DFT results

(001) YCo2In surface (Pmma), film thickness 21.2 Å by DFT (PBEsol) → mean distance to the nearest neighbour 2.523 Å, distance between the film's outermost nuclei 18.93 Å, shortest distance between two atoms 2.395 Å